Computed values

## fluorinated m-HfO$_2$(001) with 7.6 bridging F/nm², C atom (bonded to O and 2 C; one of 2 alike) of intact adsorbed acetylacetone (enol), surface concentration Γ = 0.95 nm⁻²
HSE06 ΔSCF on r2SCAN+rVV10 geometries results
remark: its lab check passed, but had no case like this; one of several forms of this termination; the surface is metastable, as it has a lower form; less sure, as electrons probably drifted into a level that the hole pulls down
C 1s binding energy (referenced to the vacuum level of the adsorbate-free surface, calibrated to one measured line): 293.72 eV

## α-cristobalite SiO$_2$(101) surface with 2.4 OSi(CH3)3 and 2.4 OH groups per nm², C atom (in a molecule with no bond to the surface; bonded to H and 2 N; C-N 1.32 to 1.35 Å) of intact adsorbed 1,2,4-triazole, surface concentration Γ = 0.61 nm⁻²
r2SCAN ΔSCF on r2SCAN+rVV10 geometries results
remark: its lab check passed, but had no case like this; one of several forms of this termination
C 1s binding energy (referenced to the vacuum level of the adsorbate-free surface, calibrated to one measured line): 291.23 eV